Task: estimate the ωB97M-V//r2SCAN+rVV10 result for the reaction Zr(OCH3)2* + F* + CH3OH(g) → Zr(OCH3)3* + HF(g) at a top Zr atom (originally bonded to 6 F; already out on the surface, 6.4 Å from its lattice site) on ZrO$_2$($\bar{1}$11) (monoclinic, fluorinated surface, 18.0 F/nm²) (in a rebuilt form of the surface, 1.33 nm² cell) (remark: not checked against measurements; includes a rearrangement of the surface; the surface has many rebuilt forms, and lower ones may exist; the surface is metastable, as it has a lower form).
Answer: reaction energy of the ligand's uptake 0.22 eV

Q: What does HSE06-D3(BJ)//r2SCAN+rVV10 give for the reaction Zn* + F* + CH3COOH(g) → Zn(CH3COO)* + HF(g) at a top Zn atom (originally bonded to 5 F) on ZnF$_2$ (110) surface (1.65 nm² cell) (remark: not checked against measurements)?
A: The reaction energy of the ligand's uptake is -0.65 eV.

Q: What does rev-vdW-DF2//r2SCAN+rVV10 give for the reaction Ga(Me2amd)2* + F* + H(Me2amd)(g) → Ga(Me2amd)3* + HF(g) (Me2amd = N,N'-dimethylacetamidinate) at a top Ga atom (originally bonded to 5 F) on GaF3(01-12) at its fivefold site (2.01 nm² cell) (remark: not checked against measurements; a state may be metastable)?
A: The reaction energy of the ligand's uptake is 0.86 eV.

Task: estimate the RPBE//r2SCAN+rVV10 result for the reaction AlCl3(N2H4)* + N2H4(g) → AlCl3(N2H4)2* at a top Al atom (originally bonded to 3 O) on bare α-Al2O3(0001) (1.37 nm² cell) (remark: not checked against measurements; a state may be metastable).
Answer: reaction energy of the ligand's uptake -1.47 eV

Q: What does ωB97M-V//r2SCAN+rVV10 give for the reaction Ba* + F* + C2H6(g) → Ba(C2H5)* + HF(g) at a top Ba atom (originally bonded to 7 F) on BaF2(111) (1.48 nm² cell) (remark: not checked against measurements)?
A: The reaction energy of the ligand's uptake is 3.19 eV.